CaCu5-type LaNi5, +0.8% biaxial strain in the (0001) plane
functional: PET-OMat-S (machine-learned potential)
strain energy: 1.251 meV/atom
average in-plane stress (tensile positive): 1.757 GPa

TiMoN (Imma), -1% uniaxial strain along [010]
functional: PET-OMAD-S (machine-learned potential)
strain energy: 1.225 meV/atom
uniaxial stress σ (positive in tension): -3.349 GPa

Mo6PtAl (Pm-3), -1.5% uniaxial strain along [110]
functional: PET-OMat-S (machine-learned potential)
strain energy: 2.346 meV/atom
uniaxial stress σ (positive in tension): -3.193 GPa

LiBSe2 (P3m1), +1.5% biaxial strain in the (0001) plane
functional: DFT (LDA)
strain energy: 3.203 meV/atom
average in-plane stress (tensile positive): 2.006 GPa

LiAgTaNbO6 (R3), +2% uniaxial strain along [1-100], other dimensions held
functional: PET-MAD-S 1.6 (machine-learned potential)
strain energy: 2.739 meV/atom
uniaxial stress σ (positive in tension): 3.697 GPa

ordered Hg0.5Cd0.5S0.75Se0.25 (P3m1), -1% biaxial strain in the (11-20) plane
functional: SevenNet-0 (machine-learned potential)
strain energy: 1.011 meV/atom
average in-plane stress (tensile positive): -0.580 GPa

ordered Ge0.75Si0.25 (P-6m2), -2% uniaxial strain along [0001]
functional: DFT-PBEsol
strain energy: 4.572 meV/atom
uniaxial stress σ (positive in tension): -3.303 GPa

Mg2STe (P3m1), -2.4% biaxial strain in the (11-20) plane
functional: PET-OMAD-S (machine-learned potential)
strain energy: 5.131 meV/atom
average in-plane stress (tensile positive): -1.210 GPa

Ba2PbSnO6 (P4/mmm), -1.5% biaxial strain in the (001) plane
functional: PET-OMAD-S (machine-learned potential)
strain energy: 6.092 meV/atom
average in-plane stress (tensile positive): -4.487 GPa

B2 NiAl (Pm-3m), +0.8% biaxial strain in the (110) plane
functional: EAM (force field)
strain energy: 1.403 meV/atom
average in-plane stress (tensile positive): 2.427 GPa

BPS4 (I222), +2.4% biaxial strain in the (001) plane
functional: CHGNet 0.3.0+D3(BJ) (machine-learned potential)
remark: doubtful: it relaxed to a cell whose proportions differ from the given one's by over 8%
strain energy: 0.824 meV/atom
average in-plane stress (tensile positive): 0.178 GPa

MoSe2, ultrathin sheet, +2.4% uniaxial strain in its plane, at right angles to a shortest lattice vector, other dimensions held
functional: DFT-PBEsol
strain energy: 5.867 meV/atom
σ_2D (uniaxial, tensile positive): 2.633 N/m